Calculated properties

InAu₃ (Fm3̄m) by PBEsol+SOC (remark: doubtful: it includes the strain energy of another functional's geometry) -> E_f -0.1 eV per atom
LaZrPd2 (P4/mmm) by r2SCAN meta-GGA -> mean density of states in a window of roughly ±0.2 eV centred on E_F 0.825 states/eV per atom, Fermi velocity averaged over the Fermi surface 4.240 10⁵ m/s
ZrSi2-type HfSi₂, Pb_Si center (next to 4 Hf and 4 Si), 25% Pb substitution by HSE06 hybrid DFT -> mean density of states in a window of roughly ±0.4 eV centred on E_F 0.242 states/eV per atom
TiSnSe₂Te₂ (P2/m), Snᵢ⁰ center, 24 atoms per supercell by PBEsol+DMFT -> largest screened d-shell local moment in the paramagnetic phase 0.129 Bohr magnetons, instantaneous d-shell moment (maximum over sites) 1.513 Bohr magnetons
TlAt (Fm3̄m), Tl_At⁰ center, 32 atoms per supercell by r2SCAN+rVV10 -> net magnetic moment of the simulation cell (spin only) 2 Bohr magnetons, largest atomic spin magnetic moment 0.531 Bohr magnetons
Ca3Ag4Al7 (P-1), neutral Ag vacancy (6-fold site), 28-atom cell, from the pure elements by r2SCAN+D3(BJ) -> formation enthalpy 1.1 eV
Sc₃Au₂Cu (P4/mmm), (101) surface plane, thickness t = 12.6 Å by HSE12s -> work function 3.5 eV
MoSi2-type Ti2Pd (I4/mmm), Re substituting for Ti, 1 in 18 by SG4 -> mean density of states in a window of roughly ±0.4 eV centred on E_F 0.878 states/eV per atom
BaPt₂P₃ (P2₁/c), Co_Pt center (site 1 of 3), site fraction 1/8 by PBEsol+SOC (remark: doubtful: the moment doesn't fit the electron count, so bands are partly filled on this k-mesh) -> net magnetic moment of the simulation cell (spin only) 0.613 Bohr magnetons, largest atomic spin magnetic moment 0.413 Bohr magnetons, maximum absolute local orbital moment 0.029 Bohr magnetons
NiCuAl₂ (Fm3̄m), (110) surface plane, thickness t = 6.2 Å by PET-OMat-S (machine-learned potential) -> E_surf 1.2 J m⁻²
ZrS (P4/nmm), (100) surface plane, thickness t = 8.9 Å by MS1 -> mean density of states in a window of roughly ±0.2 eV centred on E_F 0.609 states/eV per atom
La₃AuS₆ (P1̄), (110) surface plane, thickness t = 10.7 Å by HSE06 hybrid DFT -> average nearest-neighbor distance ⟨d_NN⟩ 2.576 Å, geometric slab thickness excluding atomic radii 9.704 Å, shortest nearest-neighbor distance 2.352 Å
eta-TiNi₃, (0001) surface plane, thickness t = 14.4 Å by SevenNet-l3i5 (machine-learned potential) -> E_surf 1.7 J m⁻²
Pt₃AuZn₂ (P4/mmm), (110) surface plane, thickness t = 6.0 Å by HSE06 hybrid DFT -> work function 5.1 eV
LaZrPd2Sb2 (P-3m1) by PET-OMat-S (machine-learned potential) -> E_f -0.9 eV per atom
La8AuZn2 (C2/m), (010) surface, 7.8 Å film by r2SCAN+D3(BJ) -> E_surf 1.0 J m⁻²